Computed values

formula  space group  case  theory  remark  result
NiZnAs  F-43m, No. 216  point defect In_Zn, 1 in 8  MS-PBEl  doubtful: it includes the strain energy of another functional's geometry  substitution energy E_sub 0.32 eV
Sc2ZrCo3  P4/mmm, No. 123  -  PBEsol+DMFT  -  largest long-lived d-shell local moment in the paramagnetic state 0.358 μ_B; largest instantaneous d-shell moment m_inst 1.467 μ_B; quasiparticle mass enhancement 1/Z 1.651
ordered PbSe0.5Te0.5  R3m, No. 160  (11-20) surface, 4.3 Å film  SOGGA  -  E_vac − E_VBM 4.72 eV
Ta5Mo4Fe  P4/mmm  neutral Fe vacancy, 40-atom cell  r²SCAN+rVV10  doubtful  total magnetic moment per cell 1.551 μ_B